RPBE on r2SCAN geometries gives dissolved Sc in Nb2N [P-31m] (rich limits set by the pure elements or spontaneous vacancies, ignoring other compounds) (remark: the same calculation in r2SCAN missed its lab check) an activation energy for Nb-vacancy-mediated diffusion at equilibrium under Nb-rich conditions, referenced to the most stable site of 5.70 eV and an activation energy for Nb-vacancy-mediated diffusion at equilibrium under N-rich conditions, referenced to the most stable site of 4.48 eV.